Crystal  System  Method  Remark  ¹⁷O quadrupolar coupling constant C_Q [MHz]  ηQ
underdense amorphous InGaZnO4 of density 5.53 g/cm³  O atom (bonded to 1 Ga and 2 Zn; 3.47 Å from the defect) at interstitial H (charge +1; as a hydroxyl; nearest metals In at 2.5 Å, Zn at 2.6 Å, Zn at 2.8 Å, Ga at 2.9 Å and Zn at 3.2 Å)  r2SCAN meta-GGA  such values missed their lab check; a learned potential made the glass  4.61  0.48